DFT results

When Cd3ZnSTe3 (space group Amm2, No. 38) is calculated with r²SCAN, the bulk modulus B_0 is 45 GPa.
When the (11-20) Ca3N2 surface (space group P-3m1, No. 164) (5.8-Å-thick slab) is calculated with PBEsol, the E_vac − E_CBM is 2.41 eV.
When the (10-10) BaPt2CuGa4 surface (space group R-3m, No. 166) (3.7-Å-thick slab) is calculated with rev-vdW-DF2 (remark: doubtful: it includes the strain energy of another functional's geometry), the surface energy per unit area is 1.01 J m-2.
When a slab model of the (0001) surface of Ru2IrO6 (parent-cubic {111} orientation, thickness of about 8 Å, with replacement of the outermost oxygen by sulfur) is calculated with rVV10, the workfunction is 5.09 eV.
We ran PBEsol on La3NiAl5 (space group P-62m, No. 189) and found that its average DOS within approximately ±0.4 eV of the Fermi level is 0.682 states/eV per atom, its VRH shear modulus G is 36.75 GPa, its polycrystalline Young's modulus (Hill) is 93.13 GPa, its elastic constant C11 is 97.70 GPa, its elastic constant C12 is 47.41 GPa and its elastic constant C13 is 51.56 GPa.
When Li17CoO18 (space group C2, No. 5) (middle dopant–dopant configuration) is calculated with HSE06 (remark: doubtful: two programs disagree under PBEsol), the defect pairing energy (negative when pairing is favourable) is -2.892 eV.
When the (10-11) Y4Rh2Au surface (space group R-3m, No. 166) (4.1-Å-thick slab) is calculated with BEEF-vdW, the computed band gap E_g is 0.00 eV.
We ran HISS on a slab model of the (110) surface of Ta3W (thickness ≈ 9 Å, Mo substituted for the outermost W) and found that its average DOS within approximately ±0.2 eV of the Fermi level is 0.754 states/eV per atom.
When Nb2Mo5W (space group Immm, No. 71) is calculated with r²SCAN, the V/N is 16.2 Å³/atom.
We ran HSE06 on W substituting for Nb in NbCoAl (space group I4mm) (1 in 9) and found that its average DOS within approximately ±0.4 eV of the Fermi level is 0.321 states/eV per atom, its spin polarization P close to the Fermi level is -2.96 %, its net μ_spin per cell is 15.22 μB and its highest spin moment of any atom is 1.790 μB.
We ran SG4 on the (110) V2RhPt3 surface (space group Pmm2, No. 25) (8.7-Å-thick slab) and found that its average DOS within approximately ±0.2 eV of the Fermi level is 1.102 states/eV per atom.
When Ru3PtZn (space group C2/c, No. 15) is calculated with r²SCAN+SOC (remark: doubtful: it includes the strain energy of another functional's geometry), the E_f is 0.02 eV per atom.
When an iron atom occupying a cobalt lattice site (site 2 of 4) in TaNbW2Co8 (space group P3m1, No. 156) (on 1 of 24 sublattice sites) is calculated with PBEsol, the average DOS within approximately ±0.4 eV of the Fermi level is 1.440 states/eV per atom, the spin polarization P close to the Fermi level is -0.67 %, the net μ_spin per cell is 2.52 μB and the highest spin moment of any atom is 1.192 μB.
When TiCr2O6 (space group P-31m, No. 162) is calculated with PBEsol, the magnetic moment is 0.44 μ_B/atom.
We ran HSE06 on a neutral iridium interstitial in Y3Sc3IrTe2 (space group P31m, No. 157) (27 atoms/cell) and found that its average DOS within approximately ±0.4 eV of the Fermi level is 0.562 states/eV per atom.
When Sr3Pd2As3 (space group Cmcm) is calculated with PET-MAD-S 1.6 (machine-learned potential), the V/N is 24.6 Å³/atom.
When a 2D sheet of CdBr2 (space group P63mc, No. 186) (4L) is calculated with r²SCAN+D3(BJ), the computed direct gap E_g,dir is 3.603 eV. Measurements on bulk CdBr2 (R-3m) find a band gap of 4.5 eV.
We ran r²SCAN+rVV10 on Ti4Fe2As3 (space group Amm2, No. 38) and found that its magnetic moment is 0.45 μ_B/atom.
We ran PET-MAD-S 1.6 (machine-learned potential) on Y3Pd3Zn2Cd (space group Amm2, No. 38) and found that its bulk modulus B_0 is 83 GPa.
When the (010) surface of KCl2 (space group C2/m) (8.6 Å film) is calculated with TASK, the computed direct gap E_g,dir is 2.715 eV.
When the (001) surface of NaPrO2 (space group I41/amd) (5.4 Å film) is calculated with TASK, the magnetic moment is 0.50 μ_B/atom.
When the (10-10) Ti3Rh4Au surface (space group R-3m, No. 166) (6.3-Å-thick slab) is calculated with PET-OMAD-S (machine-learned potential), the surface energy per unit area is 2.06 J m-2.
When a neutral Ca-on-Mg antisite in Ca2Mg2CuP3 (space group P63/mmc) (48-atom cell, from the pure elements) is calculated with PET-OMAD-S (machine-learned potential), the E_f is 0.12 eV.
When an antimony atom occupying a selenium lattice site (site 2 of 3) in Hf2Se3Te (space group Pm, No. 6) (on 1 of 12 sublattice sites) is calculated with HSE06+D3(BJ), the computed HOMO-LUMO gap is 0.000 eV.
When a 2D sheet of Zr3VS8 (space group R-3m, No. 166) (2L) is calculated with HSE06+D3(BJ), the magnetic moment is 0.08 μ_B/atom.
When the (001) AuSn3Sb surface (space group P21/c, No. 14) (17.8-Å-thick slab) is calculated with PBEsol+D3(BJ) (remark: doubtful), the average DOS within approximately ±0.2 eV of the Fermi level is 0.448 states/eV per atom.
When neutral interstitial hydrogen in NiAgCu2 (space group I4/mmm, No. 139) (32-atom cell, chemical potentials of the pure elements) is calculated with PET-OMat-S (machine-learned potential), the E_f is 0.21 eV.
We ran r²SCAN on Mn substituting for Ru in Ta2CrRu (space group Fm-3m) (1 in 8) and found that its length of lattice vector a is 6.222 Å, its average nearest-neighbor distance at the 8-coordinate dopant site is 2.659 Å and its change in average atomic volume is -0.713 %.
We ran PBEsol on La4PdPSe2 (space group P2/m, No. 10) and found that its computed band gap E_g is 0.00 eV.
We ran r²SCAN on a tin atom occupying an aluminum lattice site (site 1 of 3) in Cu3GaAl2Se6 (space group C2, No. 5) (on 1 of 8 sublattice sites) and found that its substitutional energy is 2.45 eV.
We ran LDA on NiSbO2 (space group C2221, No. 20) and found that its average DOS within approximately ±0.4 eV of the Fermi level is 0.286 states/eV per atom, its spin polarization P close to the Fermi level is -79.64 % and its highest spin moment of any atom is 0.864 μB.
We ran HSE06 on the (100) LuCuAs2 surface (space group P4/nmm, No. 129) (5.7-Å-thick slab) (remark: doubtful: it includes the strain energy of another functional's geometry) and found that its surface energy per unit area is 1.39 J m-2.